Simulation summary

Calculations on the etch step (*Si)GeCl3 + H(g) → *Si• + GeHCl3(g) (H• breaking the last Ge-Si back bond, from the Ge side) on (111) surface of silicon with one H atop every top-layer Si atom (periodic surface cell, 1.15 nm² in area) with HSE06-D3(BJ)//r2SCAN+rVV10 (remark: this method missed its lab check on barriers; its electronic state is in doubt; semilocal DFT tends to lower or remove radicals' barriers; the saddle covers only a later part of the step; the saddle covers only part of the step) yield a transition-state energy relative to the adsorbed products of 0.76 eV. With r2SCAN+rVV10, we obtain for the etch step (*O)3Zr(OH) + HCl(g) → (*O)3ZrCl + H2O(g) (HCl replacing OH; Zr in place of the reacting Si atom) on α-cristobalite SiO2(101) with 4.9 single silanols per nm² (1.63 nm² cell) (remark: this method missed its lab check on barriers; a higher saddle may lie on the way; the saddle covers only a later part of the step; the saddle covers only part of the step; the saddle may be that of another motion) a backward activation energy E<sub>a</sub>,b (adsorbed products as reference) of 0.09 eV.